α-quartz SiO2, (F_i–Hf_Si) defect complex
functional: r²SCAN
remark: the host may rearrange around Hf_Si–F_i(0); Hf_Si–F_i can rearrange into a lower defect
transition level above valence band (0/-1): 1.16 eV

Cu2CdGeSe2S2 (Fmm2), Nd on Cd's site
functional: r2SCAN with HSE06 band edges
remark: 4f levels left out
transition level above valence band (+1/0): 1.21 eV
transition level below conduction band (+1/0): 0.01 eV

Pd25Ge9 (P-3), (10-10) surface, Pd termination above 2 Pd
functional: r²SCAN
work function: 4.8 eV

GaN, B_i migration, wurtzite, q = +3
functional: RPA+ on r2SCAN's orbitals
remark: this method missed its lab check
migration barrier (within the (0 0 1) plane): 1.29 eV